orthorhombic Ga2NiIr2Ti3Si (space group Amm2, #38) by MACE-MPA-0 (machine-learned potential) → E_f -0.78 eV/atom
Cu3Pd5Sn3 (space group Cm) by PET-OMat-S (machine-learned potential) → E_f -0.33 eV/atom
orthorhombic SnAg2S2Te (space group Cmc21, #36) by r2SCAN → E_f -0.26 eV/atom
rhombohedral VZr2Se6 (space group R-3, #148), 2D form, 1 layer by PET-OMat-S (machine-learned potential) (remark: doubtful: it includes the strain energy of another functional's geometry) → E_f -1.08 eV/atom